First-principles data

We ran r2SCAN+rVV10//rev-vdW-DF2 on the reaction Ni(Cp)* + H* → Ni* + CpH* on Ni-terminated δ-Ni2Si(100) (axes b < a < c) (remark: this method puts whole depositions too far uphill) and found that its reaction energy relative to isolated adsorbed species, without coadsorbate interactions is 0.05 eV.